KPt₄Si₄ (100) in No. 97
functional: DFT-r2SCAN
WF: 3.26 eV

CsRbPdGe₂ (010) in No. 2
functional: DFT-PBEsol
WF: 1.62 eV